α-CV₂, at a pressure of 10 GPa by r2SCAN+rVV10 → DOS within ~0.4 eV of EF 0.554 states/eV per atom